Computed values

Calculations on Co4Ni4Pd in I4/mmm with r2SCAN yield a cohesive energy of 4.60 eV/atom and a states at Fermi level of 0.86 per eV per atom.
With r2SCAN, we obtain for NbSc2MgO5N in P1 a cohesive energy of 6.58 eV/atom.